MACE-MPA-0 (machine-learned potential) run on monoclinic Li3TlKI5 [Cm] finished: formation energy per atom = -1.28 eV atom⁻¹
DFT-r2SCAN run on Cd4SO3 [P-43m] finished: formation energy per atom = -1.03 eV atom⁻¹
r2SCAN+rVV10 run on rhombohedral Nb2Mg3O8 [R-3m] finished: formation energy per atom = -2.96 eV atom⁻¹
DFT (LDA) run on tetragonal InK3Br4 [I4/mmm] finished: formation energy per atom = -1.80 eV atom⁻¹
SevenNet-0 (machine-learned potential) run on rhombohedral GaRbCs2F6 [R-3] finished: formation energy per atom = -2.79 eV atom⁻¹
DFT-PBEsol run on orthorhombic Mo2WC3 [Amm2] finished: formation energy per atom = -0.23 eV atom⁻¹
DFT-HSE06 run on Cs2AgAs [Cmcm] finished: formation energy per atom = -0.41 eV atom⁻¹
optPBE-vdW run on cubic Au2Sr [Fd-3m] finished: formation energy per atom = -0.64 eV atom⁻¹
r2SCAN+D4 run on orthorhombic AgNa2I3 [Immm] (remark: doubtful: it includes the strain energy of another functional's geometry) finished: formation energy per atom = -1.23 eV atom⁻¹
WC run on rhombohedral BiK2LiCl6 [R3] finished: formation energy per atom = -1.72 eV atom⁻¹
DFT-PBEsol run on hexagonal SnZr2 [P6_3/mmc] finished: formation energy per atom = -0.56 eV atom⁻¹
DFT-PBEsol run on trigonal Zn3Ga3Si2TaO14 [P321] finished: formation energy per atom = -2.09 eV atom⁻¹
DFT-HSE06 run on monoclinic ordered Ge0.875Si0.125 [Cm] finished: formation energy per atom = 0.01 eV atom⁻¹
vdW-DF-cx run on ZrTaAu8 [Cmmm] (remark: doubtful: it includes the strain energy of another functional's geometry) finished: formation energy per atom = -0.16 eV atom⁻¹
DFT-PBEsol run on K3Ag2AuCl6 [C2/m] finished: formation energy per atom = -1.13 eV atom⁻¹
r2SCAN+D3(BJ) run on rhombohedral La3N2 [R-3m] finished: formation energy per atom = -1.28 eV atom⁻¹